Calculated properties

formula  system  theory  remark  Zn(film)–Ru(electrode) contacts per unit interface area [per nm²]  closest Zn(film)···Ru(electrode) contact [angstrom]  mean interfacial bond length between film Zn and electrode Ru [angstrom]
w-ZnO(0001) parallel-plate capacitor (RuAl(110) plates, shorted, V = 0)  8 cation planes thick, CsCl-type RuAl strained to fit the film, abrupt single-domain model, at the interface that the polarization points away from  r2SCAN+rVV10  not checked against measurements; the electrode is strained by up to 6.2%; an electrode reconstructed  4.4  3.07  3.08